crystal	space group	method	remark	bulk over shear modulus	longitudinal sound speed [km/s]	transverse sound speed [km/s]	mean sound speed [km/s]	Debye temperature [K]	minimum lattice thermal conductivity [W/(m K)]
Nd2Ir3Ge5	Ibam	r2SCAN	metallic, and in good metals electrons carry most of the heat	2.25	4.62	2.44	2.73	307	0.76